First-principles data

compound  case  theory  remark  bond-averaged F-Si ICOHP for added F atoms with Si coordination number 1 [eV]  mean ICOBI per F–Si bond, added F with 1 Si neighbors
hexagonal 4H-SiC(11-20), initially bare, with F adsorbed at 22.4 per nm²  1.07 nm² slab cell  r²SCAN+rVV10  a rebuilt layer, which a real surface needn't reach; from a provisional projection  -9.00  0.68